Computed values

| Crystal | Space group | Functional | Minimum O–H interatomic distance [Å] | Minimum C–N interatomic distance [Å] | Minimum Au–C interatomic distance [Å] | Minimum Zn–O interatomic distance [Å] |
|---|---|---|---|---|---|---|
| ZnAu2(CN)8·8H2O | P-1 | r2SCAN+rVV10 | 0.97 | 1.15 | 1.99 | 2.07 |